cesium rubidium protactinium sulfide CsRb2PaS4 [C2/m, No. 12]
functional: r2SCAN+rVV10 shifted to the HSE06 gap
direct optical absorption onset E_onset at 1 μm⁻¹: 3.07 eV
calculated E_onset − E_g: 0.19 eV
direct optical absorption onset E_onset at 10 μm⁻¹: 3.33 eV
optical absorption coefficient for vertical transitions at a wavelength of 589 nm: 0.00 per μm
photovoltaic efficiency limit of a 0.5 μm film from direct optical transitions: 4.0 %